With r2SCAN+U, we obtain for the (001) surface of Sr8GaV3O16 (C2/m) (on: anion) a H adsorption energy at an anion site of -0.96 eV.
Calculations on Ag2HfS3 (P31m) with r2SCAN+rVV10 yield an elastic shear modulus of 19 GPa and a Young's modulus E of 53 GPa.
Calculations on Sr6Zn3Ga2Sn2Se16 (I2_13) with r2SCAN+rVV10, with faces that a learned potential relaxed and DFT didn't yield an E_form of a 5 nm particle from MLFF-relaxed slabs not re-relaxed in DFT of -1.229 eV/atom.
With r2SCAN, we obtain for the (100) surface of HfW2N4 (Pbcn) an E_surf of 2.59 J/m2.